When the first transition state (TS1) for HF₂⁻ attack on Si(GeH₃)₃-OH (a cluster representing SiGe) leading to Si–O bond rupture in water (3 further explicit waters, etchant at 1 mol/L, associative path; at this point: Si-F forms and 2 H transfers) is calculated with ωB97M-V/SMD//B3LYP-D4, the WBI of the Si–O bond to the leaving group is 0.66, the IAO partial charge of the central Si is 0.62 e, the intrinsic atomic orbital (IAO) charge of the departing oxygen is -0.89 e and the Wiberg bond order of the Si–F bond being formed is 0.08.
We ran ωB97M-V/SMD//B3LYP-D4 on the second transition state in the aqueous cleavage of the Si-O bond of Si(OH)3-OH by H2PO4⁻ (3 further explicit waters, etchant at 1 mol/L, associative path; at this point: 2 H transfers) and found that its WBI of the Si–O bond to the leaving group is 0.67, its IAO partial charge of the central Si is 1.88 e and its intrinsic atomic orbital (IAO) charge of the departing oxygen is -0.89 e.
When the first transition state in the aqueous cleavage of the Si-O bond of Si(CH3)(OH)2-OSiH3 (a cluster model of a low-k organosilicate) by F⁻ (no further explicit waters, etchant at 1 mol/L, associative path; at this point: Si-F forms) is calculated with ωB97M-V/SMD//B3LYP-D4, the WBI of the Si–O bond to the leaving group is 0.64, the IAO partial charge of the central Si is 1.82 e, the intrinsic atomic orbital (IAO) charge of the departing oxygen is -1.03 e and the Wiberg bond order of the Si–F bond being formed is 0.18.
When the intermediate species in Si–O bond rupture via F⁻ attack on Si(OSiH₃)F₂-OSiH₃ (a molecular model of SiO₂) in aqueous medium (no further explicit waters, etchant at 1 mol/L, associative path; at this point: adduct) is calculated with ωB97M-V/SMD//B3LYP-D4, the WBI of the Si–O bond to the leaving group is 0.68, the IAO partial charge of the central Si is 1.99 e and the intrinsic atomic orbital (IAO) charge of the departing oxygen is -1.03 e.
When the second intermediate in the aqueous cleavage of the Si-O bond of SiF3-OTi(OH)3 (a cluster model of a silicate of Ti) by OH⁻ (3 further explicit waters, etchant at 1 mol/L, associative path; at this point: adduct) is calculated with ωB97M-V/SMD//B3LYP-D4, the WBI of the Si–O bond to the leaving group is 0.55, the IAO partial charge of the central Si is 1.94 e and the intrinsic atomic orbital (IAO) charge of the departing oxygen is -0.79 e.
When TS2 for cleavage of the Si–O bond of the SiO₂ model cluster Si(OSiH₃)F₂-OSiH₃ by H₃PO₄ in water (no further explicit waters, etchant at 1 mol/L, associative path; at this point: Si-O breaks and H transfer) is calculated with ωB97M-V/SMD//B3LYP-D4, the WBI of the Si–O bond to the leaving group is 0.46, the IAO partial charge of the central Si is 1.99 e and the intrinsic atomic orbital (IAO) charge of the departing oxygen is -0.94 e.
We ran ωB97M-V/SMD//B3LYP-D4 on the first intermediate in the aqueous cleavage of the Si-O bond of Si(OH)F2-OH by HF2⁻ with NH4⁺ (3 further explicit waters, etchant at 1 mol/L, its parts already together, associative path; at this point: adduct) and found that its WBI of the Si–O bond to the leaving group is 0.68, its IAO partial charge of the central Si is 2.01 e and its intrinsic atomic orbital (IAO) charge of the departing oxygen is -0.89 e.
We ran ωB97M-V/SMD//B3LYP-D4 on the second transition state in the aqueous cleavage of the Si-O bond of Si(OH)3-OC2H5 (a cluster model of deposited SiO2) by HF with H3O⁺ (3 further explicit waters, etchant at 1 mol/L, its parts already together, associative path; at this point: Si-O breaks) and found that its WBI of the Si–O bond to the leaving group is 0.10, its IAO partial charge of the central Si is 2.00 e and its intrinsic atomic orbital (IAO) charge of the departing oxygen is -0.61 e.